At the PET-MAD-S 1.6 (machine-learned potential) level, SnOsNbLi (space group F-43m, cubic) shows a v_L (polycrystal) of 4.753 km/s, a S-wave velocity of the polycrystalline material of 2.323 km/s and a Debye characteristic temperature from elastic data of 308.5 K.
According to DFT (PBEsol), GaAlMo4W2 (space group Pmmm, orthorhombic) has a v_L (polycrystal) of 6.071 km/s, a S-wave velocity of the polycrystalline material of 3.389 km/s and a Debye characteristic temperature from elastic data of 456.0 K.
At the PET-OMat-S+D3(BJ) (machine-learned potential) level, Al3Ga3N2P3As (space group Cm) shows a v_L (polycrystal) of 6.603 km/s, a S-wave velocity of the polycrystalline material of 3.742 km/s and a Debye characteristic temperature from elastic data of 482.1 K.
According to hybrid DFT (HSE06), Ga3AlNi2Y2 (space group Cm, monoclinic) has a v_L (polycrystal) of 5.223 km/s, a S-wave velocity of the polycrystalline material of 2.993 km/s and a Debye characteristic temperature from elastic data of 382.6 K.
According to DFT (PBEsol), Rh8WV3 (space group C2/m, monoclinic) (remark: doubtful: it relaxed to a cell whose proportions differ from the given one's by over 8%) has a v_L (polycrystal) of 5.987 km/s, a S-wave velocity of the polycrystalline material of 3.140 km/s and a Debye characteristic temperature from elastic data of 438.4 K.
According to SevenNet-l3i5 (machine-learned potential), SnVNbTi (space group F-43m, cubic) has a v_L (polycrystal) of 4.745 km/s, a S-wave velocity of the polycrystalline material of 1.685 km/s and a Debye characteristic temperature from elastic data of 220.0 K.
At the DFT (r2SCAN) level, Ba6ZnHg2In3 (space group Immm) shows a v_L (polycrystal) of 2.699 km/s, a S-wave velocity of the polycrystalline material of 1.551 km/s and a Debye characteristic temperature from elastic data of 153.4 K.
At the PET-OMAD-S (machine-learned potential) level, SnSiGe2C (space group Cm, monoclinic) shows a v_L (polycrystal) of 5.176 km/s, a S-wave velocity of the polycrystalline material of 2.775 km/s and a Debye characteristic temperature from elastic data of 345.5 K.
According to hybrid DFT (HSE06), MoNbC2 (space group P-62m, hexagonal) has a v_L (polycrystal) of 8.231 km/s, a S-wave velocity of the polycrystalline material of 4.483 km/s and a Debye characteristic temperature from elastic data of 675.1 K.
According to PET-MAD-S 1.6 (machine-learned potential), Ga3Al3NP3As2 (space group Pm, monoclinic) has a v_L (polycrystal) of 6.218 km/s, a S-wave velocity of the polycrystalline material of 3.606 km/s and a Debye characteristic temperature from elastic data of 444.2 K.
At the DFT (PBEsol) level, Nb4W2SiGe3 (space group Amm2) shows a v_L (polycrystal) of 5.894 km/s, a S-wave velocity of the polycrystalline material of 3.272 km/s and a Debye characteristic temperature from elastic data of 433.5 K.
According to DFT (PBEsol), Ga3FeMg2 (space group Cmcm, orthorhombic) has a v_L (polycrystal) of 5.224 km/s, a S-wave velocity of the polycrystalline material of 3.016 km/s and a Debye characteristic temperature from elastic data of 398.2 K.